Computed values

Within r2SCAN+rVV10, the reaction O-H* + (O)2Zr(C5H5)(NMe2)* → (O)3Zr(C5H5)* + HNMe2 (later ligand exchange; following O-H* + ZrCp(NMe2)3 → O-Zr(C5H5)(NMe2)2* + HNMe2 and then O-H* + O-Zr(C5H5)(NMe2)2* → (O)2Zr(C5H5)(NMe2)* + HNMe2; the grafted Zr is bonded to three O of the surface) on hydroxylated α-Al2O3(0001), with 15.3 bridging OH per nm² (1.37 nm² cell) (remark: this method missed its lab check on barriers; a higher saddle may lie on the way; the proton has already passed before the step; the saddle may be that of another motion; the starting fragment isn't quite the equation's) is found to have an activation barrier of 0.81 eV, a reverse barrier (from the adsorbed products) of 0.09 eV and an overall barrier (largest rise from any state to a later one, desorption included) of 1.17 eV. The etch step (*Br)(*SH)2ZnBr → the surface without it + ZnBr2(g) (ZnBr2 leaving; once the site has reacted with 2 HBr) on zb-ZnS(110), bare (1.22 nm² supercell) was studied in r2SCAN+rVV10 (remark: not checked against measurements; no saddle was found), where its activation barrier equals 1.26 eV. The reaction O-BEt2* + NH3 → O-BEt(NH2)* + C2H6 (co-reactant's ligand exchange; following O-H* + BEt3 → O-BEt2* + C2H6; the grafted B is bonded to one O of the surface) on OH-terminated α-cristobalite SiO2(101) with 4.9 OH nm⁻² as single silanols (cell area 1.63 nm²) was studied in HSE06-D3(BJ)//r2SCAN+rVV10 (remark: r2SCAN+rVV10 missed its lab check on barriers), where its activation barrier (from the adsorbed state) equals 1.53 eV, its transition-state energy (relative to the separated reactants) equals 0.64 eV and its reverse barrier (from the adsorbed products) equals 1.83 eV. The reaction C2H5* + H* → C2H6(g) (recombinative desorption) at two bonded surface atoms (Ga-C2H5 and P-H) on otherwise clean GaP(110) surface (cell area 1.25 nm²) was studied in rev-vdW-DF2//r2SCAN+rVV10 (remark: r2SCAN+rVV10 missed its lab check on barriers; a higher saddle may lie on the way), where its activation barrier equals 1.67 eV and its reverse barrier (from the adsorbed products) equals 1.83 eV. The reaction O-H* + SiH2(NEt2)2 → O-SiH2(NEt2)* + HNEt2 (first ligand exchange) on hydroxylated m-HfO2(-111) (2.3 terminal OH nm⁻², 2.3 bridging OH nm⁻²) (1.31 nm² supercell) was studied in RPBE//r2SCAN+rVV10 (remark: r2SCAN+rVV10 missed its lab check on barriers; a barrierless path may exist; a higher saddle may lie on the way; a lower path may exist; the reference surface relaxed to a lower form), where its activation barrier (largest rise from a minimum to a saddle) equals 0.55 eV. Within ωB97M-V//r2SCAN+rVV10, the reaction O-GaCl2* + H2O → O-GaCl(OH)* + HCl (co-reactant's ligand exchange; following O-H* + GaCl3 → O-GaCl2* + HCl; the grafted Ga is bonded to one O and two OH of the surface) on hydroxylated β-Ga2O3(010) surface (5.8 terminal OH nm⁻², 5.8 bridging OH nm⁻²) (1.37 nm² supercell) (remark: r2SCAN+rVV10 missed its lab check on barriers; the barrier may be largely the molecule's release from another site; the saddle may be that of another motion) is found to have an activation barrier (from the adsorbed state) of 1.41 eV, a transition-state energy (relative to the separated reactants) of 0.48 eV and a reverse barrier (from the adsorbed products) of 0.63 eV. The reaction N-H* + N-Si(NH2)3* → (N)2Si(NH2)2* + NH3 (condensation; following N-H* + SiCl4 → N-SiCl3* + HCl and then N-SiCl3* + NH3 → N-SiCl2(NH2)* + HCl and then N-SiCl2(NH2)* + NH3 → N-SiCl(NH2)2* + HCl and then N-SiCl(NH2)2* + NH3 → N-Si(NH2)3* + HCl; the grafted Si is bonded to one NH of the surface) on NH2/NH-terminated β-Si3N4(0001) (6.0 and 6.0 nm⁻², respectively) (cell area 1.50 nm²) was studied in HSE06-D3(BJ)//r2SCAN+rVV10 with a ωB97M-V cluster correction (remark: not checked against measurements; a higher saddle may lie on the way), where its activation barrier equals 2.13 eV. The reaction C2H2(g) → C2H2* (addition to dangling bonds; one C atom bonds to each site) at the two atoms of one dimer (bare Ge and bare Ge) on otherwise Cl-saturated Ge(001)(2×1) (2.56 nm² supercell) was studied in HSE06-D3(BJ)//r2SCAN+rVV10 with a ωB97M-V cluster correction (remark: r2SCAN+rVV10 missed its lab check on barriers), where its activation barrier (from the adsorbed state) equals 0.55 eV, its transition-state energy (relative to the separated reactants) equals -0.33 eV and its reverse barrier equals 1.80 eV.